HSE run on Ir2B [No. 58] finished: energy of formation = -0.13 eV/atom
OFR2 run on La2AsSe [R-3m] finished: energy of formation = -2.00 eV/atom